First-principles data

MgB2S4 (I4/m), neutral B vacancy, 56-atom cell; DFT (r2SCAN); computed widest gap near the Fermi level: 2.701 eV; computed gap between filled and empty levels: 0.000 eV
rutile SnO2 (P42/mnm), As substituting for Sn, 1 in 8; MS-B86bl (remark: doubtful); computed widest gap near the Fermi level: 0.778 eV; vs expt.: undoped SnO2 (P42/mnm): band gap = 3.6 eV (bulk)